monoclinic MgAg2Al2 (#12) | DFT-r2SCAN | E_form: -0.1 eV atom⁻¹